Calculated properties

- Cu1 Pd2 Sn1 [Pmmn]: r2SCAN states at the Fermi level per eV per atom of its element (Pd 4d) 0.31, states at the Fermi level per eV per atom of its element (Cu 3d) 0.11, states at the Fermi level per eV per atom of its element (Sn 5s) 0.075, states at the Fermi level per eV per atom of its element (Sn 5p) 0.52
- Cr1 Hf2 In1 [P4/mmm]: r2SCAN quadrupole coupling size (Cr) 19.6 MHz, highest NQR line (Cr) 9.81 MHz, field gradient Vzz (In) -2.13 ×10²¹ V/m², field gradient's asymmetry (In) 0.00, quadrupole coupling size (In) 39.7 MHz, highest NQR line (In) 6.61 MHz
- Fe2 Mn1 Se4 [C2/m]: r2SCAN largest spin moment within a sphere 4.07 μB
- Mo1 Ta8 W2 [C2/m]: r2SCAN reflectance (450 nm) 49 %, reflectance (550 nm) 51 %, reflectance (633 nm) 52 %, reflectance (650 nm) 52 %
- Mg1 O8 Ru2 Tl1 [C2/m]: r2SCAN mean Bader basin volume (Tl) 28.1 Å³, mean Bader basin volume (Mg) 4.7 Å³, mean Bader basin volume (Ru) 12.4 Å³, mean Bader basin volume (O) 16.8 Å³
- Ba1 I5 Nb1 O16 [Cc]: r2SCAN computed least direct gap 3.35 eV, computed band gap with spin-orbit coupling 3.30 eV; vs measured: band gap 3.64 eV
- Ba2 O4 V1 [Pnma]: r2SCAN+U site moments (V) 0.69 μB
- As1 Cs1 Mg1 S3 [P2₁/m]: r2SCAN+rVV10 band centre from the valence band top (filled shells, S 3p) -1.86 eV